DFT results

## ZnMn$_{2}$Ge (space group P4/mmm)
r2SCAN meta-GGA results
Mn–Ge nearest-neighbor distance: 2.68 Å
Mn–Zn nearest-neighbor distance: 2.68 Å

## LaAu3Al3 (space group Pmmn)
r2SCAN meta-GGA results
volume: 19.5 Å³/atom